DFT results

We ran r2SCAN on RaSrInSbO6 (space group No. 216) and found that its energy above hull is 32 meV/atom, its cohesive energy is 4.86 eV/atom, its density is 7.58 g/cm³ and its formation energy with spin-orbit coupling is -2.333 eV/atom. We ran r2SCAN on IrPtB (space group No. 11) and found that its resistivity times mean free path along worst axis is 11.3 ×10⁻¹⁶ Ω m². We ran r2SCAN+rVV10 on Ho6MnBi2 (space group No. 189) (remark: metallic, and in good metals electrons carry most of the heat) and found that its bulk over shear modulus is 1.66, its longitudinal sound speed is 3.33 km/s, its transverse sound speed is 1.92 km/s, its mean sound speed is 2.14 km/s, its Debye temperature is 210 K and its minimum lattice thermal conductivity is 0.44 W/(m K). We ran r2SCAN on BiCdS2Cl (space group No. 62) and found that its distance to the next valence band is 0.00 eV. When CaIrInGa (space group Cmc21) is calculated with r2SCAN, the nearest neighbours (Ir–Ga) is 2.60 Å, the nearest neighbours (Ir–In) is 2.71 Å and the nearest neighbours (Ca–Ir) is 2.97 Å. When Ca2ZrVO6 (space group No. 12) is calculated with r2SCAN+U, the field gradient Vzz (Ca) is -2.08 ×10²¹ V/m², the field gradient's asymmetry (Ca) is 0.33, the quadrupole coupling size (Ca) is 2.05 MHz, the highest NQR line (Ca) is 0.435 MHz, the field gradient Vzz (Zr) is 4.91 ×10²¹ V/m² and the field gradient's asymmetry (Zr) is 0.72. We ran r2SCAN+rVV10 on La3GeS2 (space group No. 164) and found that its band centre from the Fermi level (filled shells, Ge 4p) is -1.05 eV, its electrons per atom (filled shells, S 3p) is 4.6 and its band centre from the Fermi level (filled shells, S 3p) is -4.35 eV. When MgSn(AsO4)2 (space group No. 12) is calculated with r2SCAN, the energy above hull is 31 meV/atom, the cohesive energy is 4.55 eV/atom, the density is 4.75 g/cm³ and the formation energy with spin-orbit coupling is -1.762 eV/atom. When YSc2Sb (space group Cmcm) is calculated with r2SCAN+rVV10, the states at the Fermi level per eV per atom of its element (Y 4d) is 0.85, the states at the Fermi level per eV per atom of its element (Sc 3d) is 0.58, the states at the Fermi level per eV per atom of its element (Sb 5s) is 0.004 and the states at the Fermi level per eV per atom of its element (Sb 5p) is 0.062. We ran r2SCAN+rVV10 on BaAs (space group No. 12) and found that its computed band gap is 0.2 eV. When SrPd3Te (space group I4mm) is calculated with r2SCAN, the absorption of a small sphere in water (400 to 700 nm) is 21 μm²/μm³ and the absorption of a small sphere in water (700 to 1350 nm) is 7.4 μm²/μm³. When ordered Hf0.5Zr0.5Al (space group No. 38) is calculated with r2SCAN, the resistivity times mean free path along worst axis is 21.7 ×10⁻¹⁶ Ω m².